Simulation summary

According to HSE06, a C atom (bonded to 3 Si at 1.77 to 1.78 Å; 2.1 Å from the defect's centre; 5.1 Å into the 4H-SiC from the interface) at a Si vacancy (charge -3; spin moment 1 μB; 6.8 Å into the 4H-SiC from the interface) in a stack of SiO₂ film on (112̄0)-oriented 4H-SiC (remark: one small model of the interface) has a C IAO charge (ground state) of -1.19 e.